| crystal | symmetry | functional | result |
|---|---|---|---|
| Sc2SbSe | No. 166 | PET-OMat-S (machine-learned potential) | C44 54.89 GPa; ν_VRH 0.282; longitudinal wave velocity of the polycrystalline aggregate 4.833 km s⁻¹; aggregate shear-wave velocity V_S 2.664 km s⁻¹; Θ_D (elastic) 310.9 K |
| IrRhIn2 | Pmmm | SOGGA | cell volume per atom 16 A^3/atom |